DFT results

Hf₈N₅ in P4̄m2, #115, neutral O interstitial defect (Oᵢ), 26-atom simulation cell by r²SCAN -> electronic DOS in a window of about ±0.4 eV centered on the Fermi energy 0.417 states/eV per atom
YCBr, sheet by GGA-PBE -> electronic DOS in a window of about ±0.4 eV centered on the Fermi energy 0.244 states/eV per atom
Al₂Nb₃HfC₂ in P3m1, #156, Ga atom occupying an Al lattice site (Ga_Al) (next to 6 Al, 3 Hf and 3 Nb), Ga doping level: 12.5% by BLYP -> electronic DOS in a window of about ±0.4 eV centered on the Fermi energy 0.365 states/eV per atom
SnCdSb₂ in P3m1, #156 by WC -> electronic DOS in a window of about ±0.4 eV centered on the Fermi energy 0.265 states/eV per atom
ordered Hf₀.₅Ti₀.₅SSe in Pm, #6, neutral S vacancy defect (Vac_S) (next to 2 Hf and 1 Ti), 24-atom simulation cell by PBE+D3(BJ) (remark: doubtful) -> electronic DOS in a window of about ±0.4 eV centered on the Fermi energy 0.352 states/eV per atom
ordered Zr₀.₂₅Ti₀.₇₅Si in Pm, #6, Mg atom occupying a Ti lattice site (Mg_Ti) (site 2 of 3), 1 out of 12 by r²SCAN -> electronic DOS in a window of about ±0.4 eV centered on the Fermi energy 0.402 states/eV per atom
(112̄0)-oriented NiAs-type CrSb surface, 6.0 Å thick film by LDA -> electronic DOS in a window of about ±0.4 eV centered on the Fermi energy 0.741 states/eV per atom, spin polarization ratio near the Fermi energy 22.79 %, maximum local spin moment 3.575 μ_B
GaBi₃Br₃ in Pm3̄m, #221 by GGA-PBE -> electronic DOS in a window of about ±0.4 eV centered on the Fermi energy 0.533 states/eV per atom
AuAg₂Pt₃ in P4/mmm, #123 by GGA-PBEsol (remark: doubtful) -> electronic DOS in a window of about ±0.4 eV centered on the Fermi energy 0.749 states/eV per atom
InCu3O2 in R-3m by PW91 -> electronic DOS in a window of about ±0.4 eV centered on the Fermi energy 0.073 states/eV per atom
InBNSb in P3m1, Sn substituting for Sb, under -1.2% of biaxial strain in the (0001) plane (on the ordered crystal's own axes), 1 in 9 by LDA -> electronic DOS in a window of about ±0.4 eV centered on the Fermi energy 0.149 states/eV per atom
GeSiCSn in P3m1, #156, B atom occupying a C lattice site (B_C), B doping level: 25% by r2SCAN+rVV10 -> electronic DOS in a window of about ±0.4 eV centered on the Fermi energy 0.114 states/eV per atom
MoSTe in P3m1, #156 by MS2 -> electronic DOS in a window of about ±0.4 eV centered on the Fermi energy 0.115 states/eV per atom
ordered Ga₀.₁₂₅Al₀.₈₇₅As in C2/m, #12, neutral native Al interstitial (Alᵢ), 32-atom simulation cell by GGA-PBE -> electronic DOS in a window of about ±0.4 eV centered on the Fermi energy 0.208 states/eV per atom
NaZnH3 in Pm-3m, Mg substituting for Na, 1 in 8 by GGA-PBEsol -> electronic DOS in a window of about ±0.4 eV centered on the Fermi energy 0.040 states/eV per atom
ordered Sn₀.₁₂₅Ge₀.₇₅Si₀.₁₂₅ in P3m1, #156, neutral native Ge interstitial (Geᵢ), 32-atom simulation cell by r²SCAN -> electronic DOS in a window of about ±0.4 eV centered on the Fermi energy 0.124 states/eV per atom